Compound; Space group; Method; Calculated energy gap [eV]
NiCs2H4; I4/mmm, #139; OFR2; 1.25